Calculated properties

uncovered (0001) face of cobalt, surface Co atom (bonded to H and 9 Co, and to C of the adsorbate; 0.1 Å above the adsorbate-free surface's top heavy atom) beside intact adsorbed AlMe2Cl, surface concentration Γ = 1.19 nm⁻²
functional: r2SCAN on r2SCAN+rVV10 geometries
remark: partly dissociated, with a bond stretched by over 18%; at best metastable, as a reacted form is lower
net Bader charge of the cobalt atom in the ground state: 0.07 e
atoms-in-molecules (AIM) charge on Co with the core vacancy present and its charge counted: -0.03 e
spin magnetic moment localised on the cobalt site in the ground state (GS): 1.78 Bohr magnetons
local spin magnetic moment on Co in the core-hole state: 0.49 Bohr magnetons